First-principles data

β-Si<sub>3</sub>N<sub>4</sub>(0001) surface with 6.0 NH<sub>2</sub> and 6.0 NH groups per nm², surface N atom (bonded to H and Si, and to Si of the adsorbate; donating an H bond to N; level with the adsorbate-free surface's top heavy atom) beside the adsorbed product of the step N-SiH3* + H → N-SiH2* + H2 (earlier: SiH3(NiPr2) binds at N-H and loses NiPr2 as HNiPr2), θ = 0.67 nm⁻² | r²SCAN on r²SCAN+rVV10 geometries (remark: the product may have lower forms) | Bader charge of N (ground state): -2.00 e | Bader charge of N (with the core hole, counting its charge): -1.61 e
AlN(10-10), with one NH2 on each top Al and one H on each top N, surface N atom (bonded to Al, and to W of the adsorbate; accepting an H bond from N; level with the adsorbate-free surface's top heavy atom) beside the adsorbed product of the step N-H* + WF6 → N-WF5* + HF, coverage 1.08 per nm² | r²SCAN on r²SCAN+rVV10 geometries (remark: the product may have lower forms) | Bader charge of N (ground state): -1.47 e | Bader charge of N (with the core hole, counting its charge): -1.21 e